InGaZnO4 (amorphous), In atom (bonded to 5 O; 3.19 Å from the defect) at an O vacancy (charge +2; the missing O was bonded to 2 In and 1 Ga; nearest metals In at 2.3 Å, In at 2.5 Å, Ga at 3.0 Å, In at 3.2 Å and Ga at 3.4 Å) by r2SCAN (remark: not checked against measurements; a learned potential made the glass; without the cell's charged background, about 0.2 eV higher per unit of positive charge; with the core hole its sign may differ) => ΔEB(In 1s, initial state) with respect to the pristine-film In average 0.09 eV, initial-state contribution to the In 1s binding energy shift, referenced to the same atom with no defect present -0.06 eV